{"compound": "α-cristobalite SiO2(101) with 4.9 single silanols per nm²", "system": "reaction O-AlMe(OiPr)* + NH2 → O-AlMe(OCMe2)* + NH3 (hydrogen abstraction by a radical; following O-H* + AlMe2(OiPr) → O-AlMe(OiPr)* + CH4; the grafted Al is bonded to one O and one OH of the surface), 1.63 nm² cell", "method": "rev-vdW-DF2//r2SCAN+rVV10", "remark": "not checked against measurements; depends by tenths of an eV on whether the radical is hydrogen-bonded; depends on whether the radical takes a hydrogen bond; other bonds change too; the saddle may be that of another motion", "reverse barrier from the adsorbed products [eV]": 1.11, "overall energy barrier including desorption (largest rise from any state to a subsequent one) [eV]": 1.12}
{"compound": "Si diffusion along the coincidence interface of Mo(001) with TiN(001)", "system": "lattices matched 8:9 by surface cells, in-plane rotation 45°, TiN lattice strained to fit by -0.7% and -0.7%", "method": "DFT (r2SCAN)", "remark": "this method missed its lab check; an idealized interface", "diffusion activation energy along [010], including any defect formation [eV]": 3.50, "diffusion activation energy along [1̄00], including any defect formation [eV]": 3.50, "minimum activation energy over directions, referenced to bulk diffusion [eV]": -0.73, "ΔQ + E_seg for the direction of lowest activation energy, with ΔQ = Qgb − Q_bulk [eV]": -2.59}